Simulation summary

## a Si vacancy near the interface of Al2O3 on 4H-SiC(0001), 0.8 Å into the 4H-SiC from interface 1, the Si face, (0001), of 4H-SiC against Al2O3, at a site bonded to 3 C + 1 O
HSE06 results
remark: one site in one model; a metastable level; the defect moves or rebonds away from this site; this method missed its lab check
Fermi level above the 4H-SiC VBM at which charge states +2 and +1 have equal formation energy: 1.94 eV
+2/+1 transition level below the CBM of 4H-SiC: 1.19 eV
(+2/+1) charge transition level above the VBM of amorphous Al2O3: 3.54 eV
E_c − E(+2/+1), amorphous Al2O3: 1.90 eV